Calculations on an O–O defect pair (O_P–O_P) in InP (charge +1, spin 1/2, about Cs symmetry, nucleus: P with 4 In at 2.56 to 2.63 Å, 4.46 Å from the atom with the most spin, mean of 2 alike) with DD-PBE0 on HSE06 geometries (remark: this charge is never the stable one; the isotropic part lacks core polarization) yield a ³¹P Fermi contact hyperfine constant of 34.8 MHz and a dipolar ³¹P hyperfine coupling T (A∥ = A_iso + 2T) of 5.49 MHz. Calculations on a vacancy–Si defect pair (V_P–Si_Ga) in GaP (charge +1, spin 1/2, about Cs symmetry, nucleus: P with 1 Si at 2.29 Å and 3 Ga at 2.39 Å, 2.29 Å from the atom with the most spin, mean of 2 alike) with DD-PBE0 on HSE06 geometries (remark: this charge is never the stable one; the isotropic part lacks core polarization) yield a ³¹P Fermi contact hyperfine constant of 66.9 MHz and a dipolar ³¹P hyperfine coupling T (A∥ = A_iso + 2T) of 15.7 MHz.